Simulation summary

YCuGa5 (P4/mmm) by DFT (r2SCAN) => elastic constant C11 139 GPa, elastic constant C12 34.6 GPa, elastic constant C13 59.0 GPa, elastic constant C33 133 GPa, elastic constant C44 28.5 GPa, elastic constant C66 40.9 GPa
CoZn6 (Cmmm) by DFT (r2SCAN) => elastic constant C44 63.5 GPa, elastic constant C55 53.1 GPa, elastic constant C66 86.1 GPa
As2P (C2/m, no. 12) by r²SCAN+rVV10 => elastic constant C44 30.7 GPa, elastic constant C55 8.8 GPa, elastic constant C66 13.3 GPa, elastic constant C15 -0.9 GPa, elastic constant C25 9.5 GPa, elastic constant C35 10.1 GPa
InAuAs2 (C2/m, no. 12) by DFT (r2SCAN) => elastic constant C44 31.9 GPa, elastic constant C55 25.9 GPa, elastic constant C66 31.4 GPa, elastic constant C15 17.4 GPa, elastic constant C25 -12.5 GPa, elastic constant C35 1.3 GPa
Cu3LaSr (Cmcm, no. 63) by DFT (r2SCAN) => elastic constant C44 11.6 GPa, elastic constant C55 13.2 GPa, elastic constant C66 13.8 GPa
C2H8Ag2ClN5O3S2 (P-1, no. 2) by r²SCAN+rVV10 => elastic constant C24 -3.4 GPa, elastic constant C25 -2.3 GPa, elastic constant C26 -0.3 GPa, elastic constant C34 -11.5 GPa, elastic constant C35 -0.1 GPa, elastic constant C36 0.7 GPa
Zn4GaAl7 (P-3m1) by DFT (r2SCAN) => elastic constant C11 123 GPa, elastic constant C12 62.2 GPa, elastic constant C13 73.5 GPa, elastic constant C33 125 GPa, elastic constant C44 27.9 GPa, elastic constant C14 -0.3 GPa
TaHf2C3 (Pnma, no. 62) by DFT (r2SCAN) => elastic constant C11 562 GPa, elastic constant C12 118 GPa, elastic constant C13 152 GPa, elastic constant C22 598 GPa, elastic constant C23 118 GPa, elastic constant C33 564 GPa